Calculated properties

- wurtzite BAs (space group P63mc), +1% biaxial strain in the (10-10) plane: PBEsol+D3 energy difference ΔE with respect to the unstrained lattice 3.048 meV/atom, average in-plane normal stress (+ tensile, − compressive) 3.648 GPa
- GaInO3 II, (11-20)-plane biaxial strain: -0.8%: r²SCAN energy difference ΔE with respect to the unstrained lattice 1.282 meV/atom, average in-plane normal stress (+ tensile, − compressive) -2.298 GPa